First-principles data

compound  symmetry  system  theory  remark  result
bare monoclinic HfO2(001)  -  W atom (bonded to 6 F, and to O of the surface) of intact adsorbed WF6, coverage 0.95 per nm²  PBEsol ΔSCF on r2SCAN+rVV10 geometries  its lab check passed, but had no case like this; the surface is metastable, as it has a lower form; its calibration, in a metal, may not carry over; at best metastable, as a reacted form is lower; a bond of the surface opens; less sure, as electrons probably drifted into a level that the hole pulls down; functionals disagree widely; less sure for a transition metal in a compound  W 4f7/2 core-level binding energy (CLBE, from the surface's pre-adsorption vacuum level, aligned to one measured peak) 42.71 eV
titanium monocarbide  Fm-3m  argon trapped by the carbon vacancy  r2SCAN+rVV10 on rescaled r2SCAN geometries  not checked against measurements; the lowest interstitial has a host atom off its site, which may take a high barrier to reach  log10 of the vacancy concentration per host atom required to trap 50% of the Ar at 100 °C -55.5; log10 of the vacancy concentration per host atom required to trap 50% of the Ar at 400 °C -30.2; log10 of the vacancy concentration per host atom required to trap 50% of the Ar at 800 °C -18.5